DFT results

Within HSE06 on r²SCAN geometries, an O atom (bonded to 3 In and 1 Zn; 2.64 Å from the defect) at an O vacancy (charge +2; the missing O was bonded to 2 In and 1 Ga; nearest metals In at 2.5 Å, In at 2.6 Å, Ga at 2.6 Å, Ga at 3.2 Å and Zn at 3.2 Å) in amorphous phase of InGaZnO₄ (3 K/ps quench) (remark: such values missed their lab check; a learned potential made the glass) is found to have a ¹⁷O NMR quadrupolar coupling parameter C_Q of -4.14 MHz. A surface Hf atom (bonded to F and 5 O, and to O of the adsorbate; 3.3 Å below the adsorbate-free surface's top heavy atom) beside reacted acetic acid (split into C2H3O2 (on Hf) and H (on O)) on amorphous HfO2 with 6.7 F per nm² (coverage 0.84 per nm²) was studied in HSE06 ΔSCF on r²SCAN+rVV10 geometries (remark: its lab check passed, but had no case like this; one small patch, and a learned potential made the glass; the surface is metastable, as it has a lower form; its calibration, in a metal, may not carry over; other products may be lower; less sure for a transition metal in a compound), where its Hf 4f7/2 BE (vs. E_vac of the adsorbate-free surface, one-point calibration to experiment) equals 22.19 eV.